Calculated properties

* Cd2MnSe3 (cadmium manganese selenide) (P63mc, No. 186), at the lattice parameters of Cd2MnS3: PBEsol+DMFT computed energy band gap 1.45 eV
* S3SeSn2 (C2, No. 5): HSE06 computed energy band gap 2.71 eV
* S2Se3Sn3W (P3m1, No. 156): HSE06 computed energy band gap 0.00 eV
* GeSi7 (Cmm2): r2SCANh computed energy band gap 0.81 eV
* La6P4SeTe (C2/m, No. 12): LDA computed energy band gap 0.00 eV
* In5AlSb6 (indium aluminum antimonide) (P3m1, No. 156): optB88-vdW computed energy band gap 0.00 eV
* Sn2PtS4Se2 (C2/m), -1% biaxial strain in the (100) plane: GW (G0W0@HSE06) computed energy band gap 1.57 eV
* Al4GeHfO10 (Amm2, No. 38), at 5 GPa: HSE06 computed energy band gap 6.11 eV